DFT results

| formula | space group | system | method | result |
|---|---|---|---|---|
| In₄PAs₃ | R3m | +2.4% uniaxial strain along [11-20] | HSE06 | computed band gap 0.44 eV |
| Ge₂TeSe | Pmc2₁ | -3.6% uniaxial strain along [100] | LDA | computed smallest direct gap 0.598 eV |